Relaxed structures from a DFT study of Al on Si's site next to Au on Si's site in Si (Fd-3m)

They can include metastable forms and reference structures, such as a clean host or a free molecule. Learned potentials proposed many of the starting structures, and made any amorphous part.

A periodic cell (AlAuSi254, charge +1, net moment 1 μB), relaxed in DD-r2SCAN (8.5% exact exchange):
256
Lattice="-10.8755 10.8755 10.8755 10.8755 -10.8755 10.8755 10.8755 10.8755 -10.8755" pbc="T T T"
Si 8.159 10.875 -8.159
Si 9.514 6.799 -6.799
Si 6.795 14.953 -6.797
Si 10.869 5.461 -5.416
Si 8.157 8.159 -5.442
Si 4.078 4.078 -4.079
Si 9.511 4.081 -4.074
Si 14.959 4.076 -4.074
Si 6.8 6.795 -4.085
Si 12.236 6.81 -4.068
Si 9.532 9.514 -4.094
Si 6.814 12.235 -4.1
Si 5.464 13.603 -2.753
Si 5.423 2.721 -2.707
Si 10.865 2.727 -2.706
Si 8.153 5.441 -2.715
Si 13.586 5.436 -2.718
Si 5.441 8.158 -2.73
Si 10.878 8.166 -2.712
Si 8.182 10.883 -2.746
Si 2.72 16.311 -2.719
Si 4.069 1.359 -1.352
Si 9.51 1.36 -1.35
Si 14.953 1.357 -1.352
Si 20.388 1.361 -1.362
Si 1.358 4.082 -1.357
Si 6.797 4.077 -1.358
Si 12.234 4.078 -1.353
Si 17.672 4.077 -1.359
Si 4.091 6.79 -1.371
Si 9.522 6.795 -1.361
Si 14.954 6.794 -1.361
Si 6.84 9.504 -1.402
Si 4.111 12.245 -1.406
Si 1.376 14.941 -1.352
Si 5.501 10.903 -0.075
Si 5.427 0.003 0.01
Si 10.875 0.003 0.005
Si 16.316 -0.003 0.003
Si 2.714 2.721 0.003
Si 8.153 2.721 0.007
Si 13.591 2.716 0.004
Si 0 5.445 0
Si 5.437 5.436 0.001
Si 10.876 5.439 0.004
Si 16.302 5.427 -0.002
Si 2.708 8.154 -0.023
Si 8.166 8.158 -0.003
Si 13.592 8.155 -0.001
Si 2.807 13.607 -0.027
Si 0.008 16.294 0.009
Si 2.716 19.031 0.001
Si 4.185 9.504 1.232
Si 6.807 6.793 1.349
Si 6.82 12.233 1.348
Si 4.1 14.985 1.347
Si 4.073 -1.361 1.363
Si 9.517 -1.354 1.364
Si 14.954 -1.36 1.361
Si 1.356 1.36 1.357
Si 6.793 1.361 1.364
Si 12.233 1.36 1.363
Si 17.674 1.36 1.36
Si -1.358 4.081 1.359
Si 4.077 4.078 1.361
Si 9.515 4.079 1.36
Si 14.948 4.074 1.363
Si 1.365 6.806 1.366
Si 12.236 6.797 1.361
Si 9.524 9.514 1.358
Al 1.37 12.235 1.37
Si -1.352 14.94 1.377
Si 1.358 17.671 1.359
Si 5.437 -2.717 2.72
Si 16.314 -2.72 2.718
Si 2.718 0.001 2.718
Si 8.154 0.002 2.721
Si 13.593 -0.001 2.719
Si 0.002 2.721 2.715
Si 5.437 2.722 2.723
Si 10.873 2.72 2.722
Si 16.312 2.717 2.717
Si 2.718 5.439 2.719
Si 8.158 5.438 2.724
Si 13.592 5.437 2.72
Si -0.025 8.153 2.709
Si 5.442 8.164 2.71
Si 10.877 8.155 2.722
Si 8.167 10.876 2.716
Si 5.444 13.6 2.682
Si -2.72 16.311 2.721
Si 2.717 16.313 2.718
Si 0 19.031 2.717
Au 2.795 10.7 2.798
Si -0.028 13.606 2.808
Si 4.075 -4.077 4.076
Si 9.514 -4.081 4.08
Si 14.952 -4.077 4.075
Si 1.362 -1.361 4.073
Si 6.795 -1.357 4.078
Si 12.231 -1.36 4.079
Si 17.674 -1.359 4.074
Si -1.353 1.359 4.07
Si 4.078 1.361 4.079
Si 9.512 1.363 4.08
Si 14.952 1.359 4.078
Si 1.36 4.078 4.078
Si 6.794 4.084 4.081
Si 12.233 4.079 4.079
Si -1.373 6.789 4.092
Si 4.067 6.812 4.068
Si 9.518 6.796 4.082
Si 14.95 6.799 4.077
Si 6.807 9.516 4.069
Si -1.407 12.245 4.112
Si 4.111 12.294 4.11
Si 1.346 14.985 4.101
Si 1.229 9.502 4.185
Si 16.307 -5.435 5.436
Si 2.719 -2.717 5.438
Si 8.152 -2.721 5.434
Si 13.593 -2.72 5.432
Si 0.009 0.003 5.428
Si 5.438 0.002 5.439
Si 10.872 0.001 5.435
Si 16.316 0 5.431
Si -2.708 2.721 5.424
Si 2.722 2.722 5.438
Si 8.156 2.723 5.442
Si 13.593 2.719 5.435
Si 0 5.436 5.438
Si 10.875 5.434 5.444
Si 5.433 5.451 5.434
Si -2.731 8.158 5.442
Si 2.708 8.164 5.443
Si 8.158 8.155 5.439
Si 13.593 8.156 5.44
Si 5.429 10.856 5.43
Si 2.681 13.599 5.443
Si 8.158 13.588 5.433
Si 5.431 16.31 5.432
Si -0.076 10.902 5.502
Si -2.754 13.603 5.465
Si 9.516 -6.799 6.797
Si 6.795 -4.08 6.796
Si 12.234 -4.09 6.782
Si 4.078 -1.357 6.795
Si 9.513 -1.36 6.793
Si 14.954 -1.359 6.789
Si 1.363 1.361 6.794
Si 6.798 1.362 6.799
Si 12.234 1.359 6.793
Si -1.359 4.076 6.797
Si 4.081 4.084 6.795
Si 9.52 4.073 6.807
Si 14.953 4.081 6.79
Si -4.086 6.794 6.801
Si 1.348 6.792 6.808
Si 6.798 6.797 6.799
Si 12.234 6.796 6.798
Si -1.403 9.504 6.841
Si 4.068 9.516 6.807
Si 9.518 9.512 6.799
Si -4.101 12.235 6.815
Si 1.347 12.233 6.82
Si 6.796 12.24 6.797
Si 10.87 -2.739 8.131
Si 13.598 0.001 8.146
Si 10.874 -8.157 8.157
Si 8.153 -5.442 8.154
Si 13.588 -5.44 8.151
Si 5.433 -2.721 8.153
Si 2.721 0.002 8.155
Si 8.158 -0.003 8.159
Si 0.006 2.721 8.153
Si 5.441 2.723 8.157
Si 10.883 2.709 8.168
Si -2.715 5.441 8.154
Si 2.723 5.438 8.159
Si 8.159 5.434 8.159
Si 10.875 8.149 8.161
Si -5.443 8.159 8.158
Si -0.004 8.158 8.167
Si 5.439 8.155 8.158
Si -8.16 10.875 8.16
Si -2.747 10.883 8.183
Si 2.715 10.876 8.168
Si 8.153 10.867 8.154
Si 5.433 13.588 8.158
Si 9.514 -4.078 9.515
Si 1.363 -1.354 9.518
Si 6.793 -1.36 9.513
Si 12.234 -1.382 9.481
Si 9.529 1.345 9.53
Si -1.351 1.36 9.511
Si 4.079 1.363 9.513
Si -4.075 4.081 9.511
Si 1.36 4.079 9.516
Si 6.806 4.073 9.521
Si -6.8 6.799 9.515
Si -1.362 6.795 9.523
Si 4.081 6.796 9.519
Si 9.522 6.784 9.523
Si -4.095 9.514 9.533
Si 1.357 9.514 9.525
Si 6.798 9.512 9.519
Si 12.232 9.514 9.516
Si 8.157 -8.157 10.875
Si 8.13 -2.739 10.871
Si 10.856 -0.095 10.858
Si 0.004 0.003 10.876
Si 5.434 0.001 10.872
Si -2.707 2.727 10.865
Si 2.721 2.72 10.874
Si 8.168 2.709 10.884
Si 0.004 5.439 10.876
Si 5.443 5.434 10.876
Si -5.416 5.461 10.869
Si 8.161 8.15 10.876
Si -2.713 8.166 10.879
Si 2.721 8.155 10.878
Si 10.872 10.873 10.873
Si 6.781 -4.09 12.235
Si 4.078 -1.36 12.232
Si 9.48 -1.382 12.235
Si 1.362 1.36 12.233
Si 6.792 1.359 12.234
Si -1.353 4.079 12.234
Si 4.079 4.079 12.233
Si -4.069 6.811 12.237
Si 1.36 6.798 12.236
Si 6.798 6.796 12.235
Si 9.516 9.514 12.233
Si 8.15 -5.441 13.588
Si 5.431 -2.72 13.593
Si 2.718 -0.001 13.594
Si 8.145 0.001 13.599
Si 0.003 2.717 13.592
Si 5.434 2.719 13.594
Si -2.719 5.437 13.586
Si 2.72 5.437 13.593
Si -0.002 8.155 13.593
Si 1.362 4.074 14.949
Si 1.36 -1.36 14.955
Si 6.788 -1.359 14.955
Si -1.352 1.357 14.954
Si 4.077 1.36 14.953
Si -4.074 4.077 14.96
Si 6.789 4.081 14.954
Si 5.435 -5.435 16.308
Si 0.002 -0.003 16.317
Si 5.43 0 16.317
Si 2.716 2.718 16.313
Si -0.003 5.427 16.303
Si 4.073 -1.359 17.674
Si 1.359 1.36 17.675

A periodic cell (AlAuSi254, charge -1, net moment 1 μB), relaxed in DD-r2SCAN (8.5% exact exchange):
256
Lattice="-10.8755 10.8755 10.8755 10.8755 -10.8755 10.8755 10.8755 10.8755 -10.8755" pbc="T T T"
Si 12.158 9.52 -6.817
Si 9.505 12.226 -6.787
Si 13.563 8.18 -5.468
Si 8.152 8.152 -5.435
Si 10.847 10.862 -5.421
Si 8.146 13.59 -5.434
Si 4.082 4.08 -4.076
Si 14.956 4.085 -4.081
Si 6.795 6.796 -4.077
Si 12.237 6.804 -4.089
Si 9.497 9.516 -4.061
Si 6.788 12.234 -4.072
Si 10.877 2.717 -2.716
Si 16.316 2.723 -2.719
Si 2.723 5.442 -2.718
Si 8.164 5.441 -2.721
Si 13.592 5.443 -2.725
Si 5.438 8.163 -2.72
Si 10.876 8.157 -2.721
Si 2.716 10.875 -2.717
Si 8.144 10.878 -2.708
Si 5.433 13.593 -2.716
Si 4.11 1.385 -1.361
Si 9.517 1.359 -1.359
Si 14.955 1.363 -1.36
Si 6.807 4.086 -1.362
Si 12.237 4.082 -1.362
Si 4.086 6.805 -1.36
Si 9.523 6.802 -1.359
Si 6.793 9.522 -1.351
Si 4.075 12.235 -1.356
Si 1.359 14.952 -1.359
Si 4.076 17.652 -1.376
Si 1.405 4.068 -1.331
Si 10.874 -0.001 0.002
Si 16.311 -0.001 -0.001
Si 8.158 2.72 0
Si 13.595 2.722 -0.001
Si 19.046 2.703 0.005
Si 2.872 2.808 0.035
Si 0.016 5.423 0.005
Si 10.879 5.44 0
Si 5.497 5.497 -0.005
Si 2.719 8.158 -0.001
Si 8.182 8.184 -0.001
Si 5.434 10.878 0.007
Si 2.72 13.596 0.002
Si -0.002 16.312 0
Si 2.719 19.008 -0.03
Au 1.241 1.477 1.108
Si 9.514 -1.362 1.362
Si 14.952 -1.359 1.361
Si 6.794 1.364 1.359
Si 12.235 1.359 1.357
Si 17.673 1.354 1.362
Si -1.34 4.058 1.369
Si 9.519 4.081 1.358
Si 14.955 4.083 1.358
Si 4.174 4.164 1.366
Si 1.364 6.796 1.362
Si 6.838 6.838 1.361
Si 12.238 6.801 1.359
Si 4.077 9.517 1.361
Si 9.533 9.534 1.362
Si 1.359 12.234 1.357
Si 6.799 12.238 1.363
Si 4.08 14.955 1.362
Si 1.354 17.675 1.359
Al 2.648 0.071 2.639
Si 10.872 -2.723 2.723
Si 8.153 0.002 2.715
Si 13.592 0 2.718
Si 19.025 -0.013 2.719
Si 10.874 2.715 2.716
Si 16.313 2.719 2.715
Si 5.474 2.759 2.73
Si -2.713 5.431 2.716
Si 2.731 5.444 2.719
Si 13.596 5.441 2.72
Si 8.177 5.457 2.719
Si 0 8.156 2.715
Si 5.443 8.163 2.72
Si 10.886 8.166 2.721
Si 2.718 10.877 2.718
Si 8.161 10.881 2.723
Si 0.003 13.595 2.715
Si 5.441 13.598 2.723
Si 2.716 16.317 2.715
Si -0.041 18.996 2.73
Si 0.002 2.716 2.774
Si 4.067 -4.057 4.065
Si 9.51 -4.081 4.086
Si 14.949 -4.08 4.08
Si 12.233 -1.359 4.078
Si 17.666 -1.364 4.082
Si 6.775 -1.349 4.065
Si 4.074 1.436 4.059
Si 9.515 1.357 4.077
Si 14.953 1.358 4.074
Si -4.078 4.077 4.076
Si 1.368 4.089 4.088
Si 6.827 4.102 4.083
Si 12.236 4.072 4.071
Si -1.359 6.796 4.076
Si 4.082 6.803 4.082
Si 9.529 6.807 4.079
Si -4.084 9.517 4.083
Si 1.361 9.516 4.074
Si 6.798 9.521 4.08
Si -1.354 12.234 4.071
Si 4.078 12.236 4.078
Si 1.361 14.955 4.077
Si -1.384 17.642 4.083
Si 5.429 -5.422 5.429
Si 16.311 -5.439 5.437
Si 8.141 -2.711 5.429
Si 13.591 -2.718 5.438
Si 5.414 0.031 5.407
Si 10.872 -0.002 5.438
Si 16.308 -0.001 5.438
Si 8.162 2.72 5.44
Si 13.593 2.712 5.432
Si 0.003 5.448 5.442
Si 5.442 5.441 5.44
Si 10.877 5.429 5.43
Si -2.719 8.156 5.435
Si 2.719 8.161 5.438
Si 8.157 8.159 5.437
Si -5.443 10.874 5.448
Si 0.006 10.876 5.432
Si 5.436 10.878 5.438
Si -2.711 13.592 5.429
Si 2.721 13.597 5.438
Si -0.002 16.308 5.44
Si 10.87 -5.443 5.452
Si 2.731 2.747 5.455
Si 9.531 -6.812 6.828
Si 6.796 -4.078 6.796
Si 12.236 -4.076 6.799
Si 9.509 -1.363 6.794
Si 14.95 -1.357 6.797
Si 4.066 -1.347 6.766
Si 1.358 1.36 6.783
Si 6.79 1.357 6.787
Si 12.233 1.357 6.797
Si -1.359 4.077 6.79
Si 4.078 4.097 6.815
Si 9.519 4.074 6.798
Si 14.954 4.069 6.788
Si -4.079 6.797 6.796
Si 1.359 6.805 6.803
Si 6.797 6.799 6.799
Si 12.234 6.782 6.786
Si -6.808 9.526 6.822
Si -1.35 9.515 6.788
Si 4.075 9.519 6.797
Si 9.514 9.512 6.799
Si -4.063 12.235 6.786
Si 1.361 12.236 6.797
Si 6.795 12.233 6.799
Si -1.356 14.95 6.798
Si 5.427 -2.709 8.137
Si 2.716 0.002 8.145
Si 0.001 2.717 8.149
Si 13.595 5.423 8.143
Si 10.872 8.134 8.141
Si -2.705 10.875 8.143
Si -5.416 13.597 8.141
Si 10.893 -8.175 8.204
Si 8.158 -5.44 8.161
Si 10.87 -2.722 8.157
Si 8.151 0.002 8.151
Si 5.436 2.717 8.154
Si 10.877 2.717 8.159
Si -2.718 5.436 8.153
Si 2.716 5.449 8.167
Si 8.153 5.43 8.155
Si -5.437 8.156 8.159
Si 0.001 8.161 8.16
Si 5.43 8.156 8.156
Si -8.168 10.886 8.197
Si 2.719 10.878 8.159
Si 8.152 10.871 8.158
Si 6.808 -6.805 9.524
Si 4.081 -4.075 9.508
Si 9.523 -4.09 9.524
Si 1.362 -1.357 9.511
Si 6.793 -1.363 9.508
Si 12.231 -1.361 9.516
Si -1.358 1.362 9.514
Si 4.076 1.356 9.511
Si 9.512 1.357 9.514
Si -4.077 4.077 9.516
Si 1.356 4.077 9.514
Si 6.792 4.071 9.516
Si -1.359 6.795 9.516
Si 4.072 6.801 9.524
Si 9.508 6.786 9.513
Si -4.058 9.518 9.499
Si 1.359 9.519 9.519
Si 6.788 9.508 9.515
Si 12.209 9.485 9.515
Si 9.525 12.189 9.544
Si -5.414 10.875 10.846
Si 5.441 -5.437 10.87
Si 2.721 -2.718 10.871
Si 8.156 -2.723 10.87
Si 0.008 0.007 10.872
Si 5.436 -0.003 10.871
Si 10.872 -0.001 10.875
Si -2.717 2.719 10.876
Si 2.711 2.71 10.872
Si 8.154 2.715 10.876
Si -5.437 5.436 10.873
Si -0.001 5.435 10.876
Si 5.41 5.411 10.875
Si 8.097 8.097 10.87
Si -2.718 8.155 10.873
Si 2.715 8.159 10.882
Si 10.786 10.722 10.911
Si 6.799 -4.081 12.234
Si 4.079 -1.36 12.235
Si 9.511 -1.361 12.233
Si 1.359 1.359 12.237
Si 6.793 1.356 12.235
Si -1.361 4.079 12.238
Si 4.06 4.061 12.238
Si 9.513 4.075 12.234
Si -4.084 6.803 12.236
Si 1.356 6.795 12.238
Si 6.756 6.756 12.236
Si 9.429 9.42 12.242
Si -6.802 9.52 12.153
Si 5.439 -2.721 13.595
Si 2.719 -0.001 13.597
Si 8.153 -0.002 13.595
Si -0.001 2.719 13.599
Si 5.427 2.708 13.597
Si -2.722 5.441 13.595
Si 2.713 5.433 13.599
Si 8.137 5.417 13.594
Si -5.461 8.179 13.564
Si 5.431 8.151 13.595
Si 4.077 -4.074 14.958
Si 1.363 -1.354 14.962
Si -1.359 1.363 14.963
Si 4.073 1.355 14.962
Si -4.077 4.083 14.962
Si 1.355 4.077 14.963
Si 6.786 4.065 14.955
Si 5.438 -5.439 16.311
Si 2.72 -2.714 16.324
Si 0.001 0.003 16.324
Si -2.715 2.723 16.327
Si 2.715 2.717 16.324
Si 1.361 1.357 17.691

A periodic cell (AlAuSi254, charge +1, net moment 1 μB), relaxed in r2SCAN:
256
Lattice="-10.8885 10.8885 10.8885 10.8885 -10.8885 10.8885 10.8885 10.8885 -10.8885" pbc="T T T"
Si 8.169 10.888 -8.169
Si 9.526 6.807 -6.807
Si 10.882 5.467 -5.423
Si 8.167 8.169 -5.448
Si 9.522 4.086 -4.079
Si 14.977 4.083 -4.077
Si 6.808 6.803 -4.091
Si 12.251 6.818 -4.073
Si 9.543 9.525 -4.099
Si 6.822 12.249 -4.105
Si 5.47 13.619 -2.756
Si 5.429 2.724 -2.71
Si 10.878 2.729 -2.71
Si 8.163 5.448 -2.718
Si 13.602 5.444 -2.721
Si 5.447 8.168 -2.733
Si 10.891 8.176 -2.716
Si 8.192 10.896 -2.749
Si 2.723 16.33 -2.722
Si 4.073 1.36 -1.353
Si 9.521 1.361 -1.352
Si 14.971 1.358 -1.354
Si 20.413 1.362 -1.364
Si 1.359 4.086 -1.359
Si 6.805 4.081 -1.36
Si 12.248 4.083 -1.355
Si 17.693 4.082 -1.36
Si 4.096 6.797 -1.374
Si 9.534 6.803 -1.362
Si 6.848 9.516 -1.404
Si 4.116 12.259 -1.406
Si 1.378 14.958 -1.353
Si 5.506 10.912 -0.074
Si 5.434 0.003 0.011
Si 10.888 0.003 0.004
Si 16.336 -0.003 0.002
Si 2.717 2.724 0.003
Si 8.162 2.724 0.007
Si 13.607 2.72 0.003
Si 5.443 5.443 0.001
Si 10.888 5.445 0.004
Si 16.321 5.434 -0.002
Si 0 5.451 0.001
Si 2.713 8.163 -0.024
Si 8.175 8.167 -0.003
Si 13.608 8.165 -0.001
Si 2.808 13.621 -0.025
Si 0.008 16.313 0.009
Si 2.72 19.054 0.001
Si 4.183 9.517 1.236
Si 4.105 15.002 1.349
Si 4.077 -1.363 1.365
Si 9.529 -1.355 1.365
Si 14.972 -1.361 1.362
Si 1.358 1.361 1.359
Si 6.801 1.362 1.365
Si 12.247 1.362 1.364
Si 17.695 1.361 1.362
Si -1.359 4.086 1.36
Si 4.082 4.084 1.363
Si 9.527 4.084 1.362
Si 14.965 4.079 1.364
Si 1.367 6.815 1.368
Si 6.815 6.801 1.351
Si 12.25 6.805 1.363
Si 9.535 9.526 1.36
Al 1.38 12.239 1.38
Si 6.826 12.248 1.35
Si -1.353 14.958 1.378
Si 1.36 17.691 1.361
Si 5.443 -2.72 2.723
Si 2.721 0.001 2.722
Si 8.164 0.003 2.724
Si 13.609 -0.001 2.722
Si 0.002 2.724 2.718
Si 5.444 2.725 2.726
Si 10.886 2.723 2.725
Si 16.331 2.72 2.72
Si 2.721 5.446 2.722
Si 8.168 5.445 2.727
Si 13.608 5.444 2.724
Si -0.026 8.162 2.714
Si 5.447 8.175 2.711
Si 10.89 8.165 2.725
Si 8.176 10.889 2.719
Si 5.451 13.618 2.688
Si -2.723 16.33 2.724
Si 2.721 16.332 2.721
Si 0 19.054 2.72
Au 2.804 10.716 2.806
Si -0.026 13.621 2.809
Si 4.08 -4.082 4.081
Si 9.526 -4.085 4.084
Si 1.364 -1.363 4.078
Si 6.803 -1.359 4.083
Si 12.246 -1.361 4.083
Si 17.695 -1.361 4.078
Si -1.354 1.36 4.074
Si 4.083 1.363 4.084
Si 9.523 1.364 4.084
Si 14.97 1.361 4.083
Si 1.362 4.084 4.083
Si 6.802 4.089 4.086
Si 12.247 4.084 4.084
Si 17.691 4.081 4.084
Si -1.375 6.796 4.097
Si 4.072 6.822 4.073
Si 9.529 6.804 4.087
Si 14.967 6.807 4.082
Si 6.813 9.528 4.074
Si -1.407 12.259 4.117
Si 4.114 12.31 4.113
Si 1.348 15.002 4.106
Si 1.233 9.516 4.184
Si 16.327 -5.442 5.442
Si 2.722 -2.72 5.444
Si 8.162 -2.724 5.44
Si 13.609 -2.723 5.439
Si 0.01 0.003 5.435
Si 5.445 0.002 5.446
Si 10.885 0.001 5.442
Si 16.335 0 5.437
Si -2.711 2.724 5.43
Si 2.725 2.725 5.444
Si 8.166 2.726 5.449
Si 13.609 2.722 5.442
Si 0 5.442 5.444
Si 5.439 5.458 5.44
Si -2.734 8.168 5.448
Si 2.71 8.175 5.448
Si 8.166 8.165 5.445
Si 13.609 8.165 5.446
Si 5.435 10.873 5.436
Si 8.167 13.605 5.44
Si 5.438 16.329 5.438
Si 10.888 5.441 5.45
Si -0.075 10.912 5.507
Si -2.756 13.619 5.471
Si 2.688 13.617 5.451
Si 9.528 -6.807 6.806
Si 6.804 -4.085 6.805
Si 12.249 -4.095 6.79
Si 4.082 -1.359 6.803
Si 9.524 -1.362 6.801
Si 14.972 -1.361 6.797
Si 1.365 1.362 6.802
Si 6.806 1.364 6.807
Si 12.248 1.36 6.802
Si -1.361 4.081 6.806
Si 4.085 4.089 6.803
Si 9.532 4.077 6.815
Si 14.971 4.086 6.798
Si -4.092 6.803 6.809
Si 1.35 6.801 6.816
Si 6.805 6.806 6.806
Si 12.248 6.803 6.807
Si -1.405 9.516 6.849
Si 4.073 9.528 6.813
Si 9.529 9.523 6.807
Si -4.106 12.249 6.823
Si 1.349 12.247 6.826
Si 6.805 12.254 6.805
Si -6.806 14.97 6.804
Si 10.883 -2.742 8.141
Si 10.887 -8.167 8.167
Si 8.163 -5.448 8.163
Si 13.604 -5.447 8.16
Si 5.439 -2.724 8.162
Si 2.724 0.003 8.165
Si 8.167 -0.003 8.168
Si 13.614 0.001 8.156
Si 0.006 2.724 8.163
Si 5.448 2.726 8.167
Si 10.896 2.713 8.178
Si -2.719 5.448 8.163
Si 2.726 5.445 8.169
Si 8.168 5.441 8.169
Si -5.449 8.169 8.168
Si -0.004 8.167 8.176
Si 5.444 8.165 8.167
Si 10.888 8.159 8.171
Si -8.17 10.888 8.169
Si -2.75 10.896 8.193
Si 2.718 10.889 8.176
Si 8.163 10.88 8.164
Si 5.439 13.604 8.168
Si 4.084 -4.085 9.527
Si 9.525 -4.082 9.526
Si 1.365 -1.356 9.529
Si 6.8 -1.362 9.525
Si 12.249 -1.384 9.493
Si 9.54 1.346 9.541
Si -1.353 1.361 9.522
Si 4.084 1.364 9.524
Si -4.08 4.086 9.523
Si 1.361 4.084 9.527
Si 6.814 4.078 9.532
Si -6.808 6.807 9.526
Si -1.363 6.803 9.534
Si 4.086 6.804 9.529
Si 9.533 6.792 9.534
Si -4.1 9.525 9.544
Si 1.359 9.526 9.536
Si 6.806 9.523 9.529
Si 12.247 9.525 9.528
Si 8.166 -8.167 10.888
Si 8.14 -2.742 10.884
Si 10.87 -0.092 10.871
Si 0.004 0.003 10.889
Si 5.441 0.001 10.886
Si -2.71 2.729 10.879
Si 2.724 2.723 10.887
Si 8.177 2.713 10.897
Si 0.004 5.446 10.889
Si 5.449 5.441 10.888
Si -5.423 5.467 10.882
Si -2.717 8.176 10.891
Si 2.725 8.165 10.891
Si 8.17 8.159 10.888
Si 10.885 10.886 10.886
Si 4.083 -1.361 12.247
Si 9.492 -1.384 12.25
Si 1.363 1.362 12.248
Si 6.801 1.36 12.249
Si -1.355 4.083 12.249
Si 4.083 4.084 12.248
Si 6.806 6.803 12.249
Si 9.527 9.525 12.248
Si 6.789 -4.095 12.25
Si -4.073 6.819 12.251
Si 1.362 6.806 12.251
Si 8.159 -5.448 13.605
Si 5.438 -2.723 13.61
Si 2.721 -0.001 13.61
Si 8.155 0.001 13.615
Si 0.003 2.72 13.608
Si 5.441 2.722 13.61
Si -2.721 5.444 13.602
Si 2.723 5.444 13.609
Si -0.002 8.166 13.608
Si 5.445 8.165 13.609
Si 1.361 -1.362 14.973
Si 6.796 -1.361 14.973
Si -1.354 1.358 14.972
Si 4.082 1.361 14.971
Si -4.077 4.084 14.978
Si 1.363 4.079 14.966
Si 6.797 4.086 14.972
Si 4.081 6.807 14.968
Si 5.441 -5.442 16.328
Si 0.001 -0.003 16.337
Si 5.437 0 16.336
Si 2.719 2.72 16.332
Si -0.003 5.434 16.322
Si 4.078 -1.361 17.695
Si 1.361 1.361 17.696
